Relaxed structures from a DFT study of HfCp2Cl2 adsorbed on Si(100)-(2×1), with one OH and one H on each dimer, and every OH on the same side of the row

They can include metastable forms and reference structures, such as a clean host or a free molecule. Learned potentials proposed many of the starting structures, and made any amorphous part.

A slab (C10Cl2H34HfO4Si56), relaxed in r2SCAN+rVV10 with the first 32 atoms held:
107
Lattice="10.8715 0 0 0 10.8715 0 0 0 32" pbc="T T F"
H 0.806 0.806 5.006
H 6.239 0.804 5
H 1.912 1.912 5.006
H 7.35 1.914 5
H 3.524 3.524 5.006
H 8.957 3.522 5
H 4.63 4.63 5.006
H 10.068 4.632 5
H 0.804 6.239 5
H 6.242 6.242 5.006
H 7.348 7.348 5.006
H 1.914 7.35 5
H 3.522 8.957 5
H 8.959 8.959 5.006
H 4.632 10.068 5
H 10.066 10.066 5.006
Si 0 0 5.928
Si 5.436 0 5.928
Si 2.718 2.718 5.928
Si 8.154 2.718 5.928
Si 0 5.436 5.928
Si 5.436 5.436 5.928
Si 2.718 8.154 5.928
Si 8.154 8.154 5.928
Si 4.077 1.359 7.287
Si 9.513 1.359 7.287
Si 1.359 4.077 7.287
Si 6.795 4.077 7.287
Si 4.077 6.795 7.287
Si 9.513 6.795 7.287
Si 1.359 9.513 7.287
Si 6.795 9.513 7.287
Si 8.128 0.023 8.643
Si 5.449 2.697 8.645
Si 10.851 2.743 8.644
Si 8.176 5.422 8.644
Si 2.695 5.456 8.644
Si 0.021 8.124 8.641
Si 5.413 8.181 8.646
Si 2.746 10.852 8.643
Si 1.371 1.367 9.917
Si 4.067 4.076 9.932
Si 6.8 6.809 9.926
Si 9.506 9.502 9.911
Si 6.782 1.356 10.076
Si 9.514 4.085 10.075
Si 1.359 6.788 10.08
Si 4.082 9.52 10.087
Si 5.455 5.426 11.23
Si 0.027 10.842 11.199
Si 2.712 2.719 11.272
Si 8.151 8.166 11.263
Si 5.437 0.003 11.502
Si 8.147 2.72 11.45
Si 0.005 5.431 11.489
Si 2.724 8.146 11.469
Si 9.578 1.258 12.629
Si 6.731 4.141 12.725
Si 4.165 6.72 12.703
Si 9.45 6.868 12.729
Si 1.298 9.573 12.715
Si 4.002 1.432 12.758
Si 1.391 3.981 12.775
Si 6.857 9.446 12.773
Si 2.204 0.487 13.948
Si 0.437 2.138 13.934
Si 3.226 4.923 13.912
Si 7.665 5.929 13.935
Si 10.364 8.676 13.925
Si 8.669 10.406 13.945
Si 4.947 3.226 13.97
Si 5.947 7.627 13.986
H 2.547 0.098 15.347
H 8.031 5.551 15.337
H 10.747 8.326 15.325
H 5.365 2.88 15.358
O 2.795 5.625 15.427
H 2.774 6.607 15.371
O 8.315 0.086 15.467
O 10.659 2.365 15.453
O 5.629 7.939 15.573
H 8.903 0.793 15.764
H 4.724 8.143 15.867
H 0.492 2.565 16.099
H 10.584 4.627 16.633
Cl 2.512 3.08 16.68
H 5.706 5.672 16.754
Cl 2.747 8 16.84
H 0.073 7.236 17.09
C 0.124 5.066 17.53
Hf 2.625 5.442 17.651
C 5.168 5.494 17.673
H 4.963 3.287 17.751
C 0.308 6.435 17.772
C 4.787 4.248 18.205
H 4.888 7.558 18.449
C 4.737 6.5 18.575
C 0.594 4.356 18.671
H 0.603 3.284 18.791
C 0.921 6.585 19.043
C 4.064 4.474 19.398
H 1.207 7.521 19.497
C 1.056 5.295 19.609
C 4.053 5.878 19.635
H 3.635 3.712 20.03
H 3.611 6.381 20.481
H 1.468 5.066 20.579
